Crystal; Symmetry; Case; Functional; Remark; Result
Fe2Si; P-3m1; ε_biax = +1% in the (0001) plane; MACE-MPA-0 (machine-learned potential); -; "E_strained − E_unstrained 3.096 meV/atom; mean in-plane normal stress in the tension-positive convention 4.421 GPa"
InGa4P4Sb; Imm2; ε_biax = -2% in the (001) plane; GFN1-xTB (tight binding); -; "E_strained − E_unstrained 6.047 meV/atom; mean in-plane normal stress in the tension-positive convention -2.075 GPa"
FePd7; Fm-3m; +1.5% biaxial strain in the (110) plane; LDA; -; "E_strained − E_unstrained 6.617 meV/atom; mean in-plane normal stress in the tension-positive convention 5.053 GPa"
Mn2Co3Al; Cmmm; ε_[001] = +1%, uniaxial; PET-OMat-S (machine-learned potential); -; "E_strained − E_unstrained 0.577 meV/atom; stress along the uniaxial loading direction (positive for tension) 1.582 GPa"
Hg3Zn3S4Se2; P3m1; ε_[11-20] = +0.75%, uniaxial; Stillinger-Weber (force field); -; "E_strained − E_unstrained 0.308 meV/atom; stress along the uniaxial loading direction (positive for tension) 0.563 GPa"
Co5Ni3Pt2; Amm2; shear strain of +2.25% between the [010] and [001] directions; EAM (force field); -; "E_strained − E_unstrained 0.933 meV/atom; stress in shear 1.172 GPa"
CdZn5SSe5; P3m1; ε_[11-20] = -2.4%, uniaxial; Stillinger-Weber (force field); -; "E_strained − E_unstrained 3.349 meV/atom; stress along the uniaxial loading direction (positive for tension) -1.893 GPa"
Zr3AlN; Cmcm; +3% axial strain along [001] at fixed cross-section; MACE-MPA-0 (machine-learned potential); -; "E_strained − E_unstrained 11.16 meV/atom; stress along the uniaxial loading direction (positive for tension) 6.599 GPa"
KVCl6; F-43m; -1% uniaxial strain along [111]; SevenNet-0 (machine-learned potential); -; "E_strained − E_unstrained 0.085 meV/atom; stress along the uniaxial loading direction (positive for tension) -0.087 GPa"
Cd5SSeTe3; Cm; ε_biax = +4.5% in the (001) plane; r2SCAN; doubtful: two programs disagree under PBEsol; E_strained − E_unstrained 16.10 meV/atom
KAgHgS2; C2/m; +3% biaxial strain in the (010) plane, other dimensions held; PBEsol; -; "E_strained − E_unstrained 5.142 meV/atom; mean in-plane normal stress in the tension-positive convention 1.001 GPa"
ZnSnBi2; Pmmn; ε_[001] = -1%, uniaxial; MACE-MPA-0 (machine-learned potential); -; "E_strained − E_unstrained 0.224 meV/atom; stress along the uniaxial loading direction (positive for tension) -0.246 GPa"
Bi2WO6; Aea2; -1% biaxial strain in the (100) plane; MACE-MPA-0 (machine-learned potential); -; "E_strained − E_unstrained 1.191 meV/atom; mean in-plane normal stress in the tension-positive convention -1.353 GPa"
In3Ga4SbAs6; R3m; ε_biax = +2% in the (0001) plane; r2SCAN; -; "E_strained − E_unstrained 8.122 meV/atom; mean in-plane normal stress in the tension-positive convention 2.473 GPa"
Al5Sb3Te3; Pmm2; ε_biax = +0.5% in the (001) plane; PET-OMat-S+D3(BJ) (machine-learned potential); -; "E_strained − E_unstrained 0.318 meV/atom; mean in-plane normal stress in the tension-positive convention 0.330 GPa"
TiRh; P4/mmm; +3% uniaxial strain along [001], other dimensions held; PET-MAD-S 1.6 (machine-learned potential); -; "E_strained − E_unstrained 8.902 meV/atom; stress along the uniaxial loading direction (positive for tension) 6.564 GPa"
D023 Pd3In; -; +1% biaxial strain in (001), no Poisson relaxation; r2SCAN; -; "E_strained − E_unstrained 3.218 meV/atom; mean in-plane normal stress in the tension-positive convention 3.166 GPa"
tetragonal Zn3P2; -; ε_[001] = +2.4%, uniaxial; PET-OMat-S+D3(BJ) (machine-learned potential); -; "E_strained − E_unstrained 2.318 meV/atom; stress along the uniaxial loading direction (positive for tension) 1.744 GPa"
NaTiSe4; P2_1/c; +3% biaxial strain in (010), no Poisson relaxation; r²SCAN+D3(BJ); -; "E_strained − E_unstrained 9.462 meV/atom; mean in-plane normal stress in the tension-positive convention 1.969 GPa"
HfTi2Se6; C2/m; ε_biax = -1.6% in the (001) plane; MACE-MPA-0 (machine-learned potential); -; "E_strained − E_unstrained 2.846 meV/atom; mean in-plane normal stress in the tension-positive convention -1.170 GPa"
TaTi; P4/nmm; ε_biax = -1.5% in the (100) plane; EAM (force field); -; "E_strained − E_unstrained 3.022 meV/atom; mean in-plane normal stress in the tension-positive convention -1.796 GPa"
MoPdNi2Ge2; P4mm; shear strain of +5.4% between the [110] and [001] directions; MACE-MPA-0 (machine-learned potential); -; "E_strained − E_unstrained 7.920 meV/atom; stress in shear 3.446 GPa"
MoCo3Si4; R3; ε_biax = -3% in the (10-10) plane; MACE-MPA-0 (machine-learned potential); -; "E_strained − E_unstrained 26.68 meV/atom; mean in-plane normal stress in the tension-positive convention -12.34 GPa"
LaTaO4; Pbca; +2.4% biaxial strain in the (001) plane, other dimensions held; PET-OMAD-S (machine-learned potential); doubtful; "E_strained − E_unstrained 17.45 meV/atom; mean in-plane normal stress in the tension-positive convention 7.475 GPa"
Sr3SiO; Imma; +1% biaxial strain in the (100) plane, other dimensions held; PBEsol; -; "E_strained − E_unstrained 1.879 meV/atom; mean in-plane normal stress in the tension-positive convention 1.236 GPa"
L12 TiPt3; Pm-3m; ε_[110] = -2%, uniaxial; PBEsol; -; "E_strained − E_unstrained 6.900 meV/atom; stress along the uniaxial loading direction (positive for tension) -7.673 GPa"
Sb4S3; R-3m; ε_biax = -2% in the (0001) plane; rev-vdW-DF2; -; "E_strained − E_unstrained 5.706 meV/atom; mean in-plane normal stress in the tension-positive convention -1.738 GPa"
Co2WSi3; P-4m2; +0.8% biaxial strain in the (001) plane; PET-OMat-S (machine-learned potential); -; "E_strained − E_unstrained 1.586 meV/atom; mean in-plane normal stress in the tension-positive convention 2.327 GPa"
α-Ga2O3; R-3c; shear strain of +0.75% between the [0001] and [11-20] directions; PET-OMAD-S (machine-learned potential); -; "E_strained − E_unstrained 0.148 meV/atom; stress in shear 0.619 GPa"
pseudobrookite-type Sc2TiO5; -; ε_biax = +1.6% in the (001) plane; PBEsol; -; "E_strained − E_unstrained 6.399 meV/atom; mean in-plane normal stress in the tension-positive convention 5.336 GPa"
SnBiSe3; R-3; +0.8% biaxial strain in the (0001) plane; PET-OMat-S+D3(BJ) (machine-learned potential); -; "E_strained − E_unstrained 0.937 meV/atom; mean in-plane normal stress in the tension-positive convention 0.616 GPa"
wolframite-type FeNbO4; -; ε_biax = +2% in the (001) plane; MACE-MPA-0 (machine-learned potential); -; "E_strained − E_unstrained 7.565 meV/atom; mean in-plane normal stress in the tension-positive convention 5.132 GPa"